Neutral V_{S} (next to 2 Cd and 2 Zn) in CdZn3STe3 in Pm (32-atom host supercell, chemical potentials taken from the elemental phases) was studied in LDA (remark: doubtful: it includes the strain energy of another functional's geometry), where its formation energy E_f equals 3.62 eV.
Within PET-OMat-S (machine-learned potential), neutral Ga_{i} in Y6GaAs2Se3 in C2/m (36-atom host supercell, chemical potentials taken from the elemental phases) is found to have a formation energy E_f of 1.71 eV.
A neutral Ta vacancy in TaRhCu2 in I-4m2 (36-atom cell, from the pure elements) was studied in r²SCAN+SOC, where its formation energy E_f equals 1.55 eV.
Neutral Sb_{i} in Ga2Al3Sb5 in I-4m2 (30-atom host supercell, chemical potentials taken from the elemental phases) was studied in MACE-MPA-0 (machine-learned potential), where its formation energy E_f equals 2.63 eV.
Within r²SCAN, neutral V_{Rh} in Y2RhSi2 in C2/m (30-atom host supercell, chemical potentials taken from the elemental phases) is found to have a formation energy E_f of 2.84 eV.
Within r²SCAN, a neutral V vacancy (site 1 of 2) in V2HfTa2C5 in R3m (40-atom cell, from the pure elements) is found to have a formation energy E_f of 4.79 eV.
Within HSE, neutral V_{N} in Zr4C2NO in R-3m (32-atom host supercell, chemical potentials taken from the elemental phases) (remark: doubtful: it includes the strain energy of another functional's geometry) is found to have a formation energy E_f of 2.91 eV.
Neutral V_{Mg} (site 2 of 2) in Mg2ScSbO6 in R3 (40-atom host supercell, chemical potentials taken from the elemental phases) was studied in HSE (remark: doubtful: it includes the strain energy of another functional's geometry), where its formation energy E_f equals 10.16 eV.